| Formula | Symmetry | Functional | Remark | Enthalpy of formation [eV/atom] | lab value |
|---|---|---|---|---|---|
| MgPt2Al | No. 4 | rev-vdW-DF2 | doubtful: it includes the strain energy of another functional's geometry | -0.83 | - |
| Nb2AsP | No. 25 | PET-OMAD-S (machine-learned potential) | - | -0.91 | - |
| Sn2PtSe6 | No. 148 | DFT-LDA | doubtful: it includes the strain energy of another functional's geometry | -0.40 | - |
| MgSiO3 | No. 12 | DFT-LDA | doubtful: it includes the strain energy of another functional's geometry | -3.16 | MgSiO3 (enstatite, Pbca): formation enthalpy = -1545.6 kJ/mol, or -3.2038 eV/atom (298.15 K) |
| LaSiGeNbO8 | No. 119 | DFT-LDA | - | -2.85 | - |
| InAlP2 | No. 156 | GGA-PBEsol | - | -0.37 | - |
| MoW2O9 | Cmmm | r²SCAN+rVV10 | - | -2.17 | - |
| Sb2OTe2 | C2/m | SevenNet-l3i5+D3(BJ) (machine-learned potential) | - | -0.48 | - |
| NaCuCl2 | No. 156 | PET-OMAD-S+D3(BJ) (machine-learned potential) | - | -1.04 | - |
| Bi4Se5Te | No. 12 | PBE+D3(BJ) | - | -0.34 | - |
| In2BP2As | No. 119 | PET-MAD-S 1.6 (machine-learned potential) | - | -0.03 | - |
| HfTi2VO8 | P-1 | r2SCAN meta-GGA | doubtful: it includes the strain energy of another functional's geometry | -3.21 | - |